At the PBE level, the (11-20) ScGaAlN3 surface [No. 156] (9.2 Å thick) shows an average nearest-neighbour interatomic distance of 1.932 Å, a film thickness measured between the outermost atomic centers of 8.193 Å and a minimum atomic pair distance r_min of 1.865 Å.
At the PBEsol0 level, Al7P3As2Sb2 [No. 160] shows a calculated width of the largest electronic gap close to EF of 1.586 eV and a calculated energy separation between the highest filled and lowest empty states of 1.586 eV.
At the PBE+D3 level, the (11-20) surface of InGaZnO4 [R3m] (5.0 Å film) shows an electron affinity (EA) of 4.67 eV.
According to PET-OMAD-S (machine-learned potential), In2PN [No. 115] has a Debye temperature from elastic constants of 324.1 K.
At the PET-MAD-S 1.6 (machine-learned potential) level, the (010) Ta2VC3 surface [No. 71] (6.5 Å thick) shows a specific surface energy of 1.63 J/m^2.
At the HSEsol level, Al5In3P6As2 [C2] (remark: doubtful: it includes the strain energy of another functional's geometry) shows an alloy formation enthalpy from the I212121 parent compounds In4P3As and Al4P3As of 9.578 meV/atom.
According to PBEsol, Ga at the Ir position (GaIr) in rutile-type iridium(IV) oxide (1 of 8 replaced) has a cell parameter a of 4.486 Å, a lattice constant c of 3.145 Å, an average distance from the dopant site to its 6 nearest neighbors of 1.972 Å and a relative change in mean atomic volume of -0.584 %.
According to PBEsol, Sr2OS [No. 166] has a ΔEf of -2.41 eV per atom.
According to PBEsol, an atomically thin sheet of HfNbSe4 [No. 10] (1-layer-thick film) has a vacuum work function of 5.06 eV.
According to PBE, the (110) ordered Mg0.5Hg0.5S surface [No. 123] (16.3 Å thick) has a vacuum work function of 4.82 eV.
At the PBEsol level, the (10-10) L11 NiCu surface (3.6 Å thick) shows an electronic density of states near the Fermi level (within about 0.2 eV) of 1.469 states/eV per atom.
At the PBE level, Sn substituting for Nb in LaNbO4 [I41/a] (1 in 4) shows a total spin magnetic moment of the cell of 1 μ_B and a maximum spin magnetic moment on a single atom of 0.111 μ_B.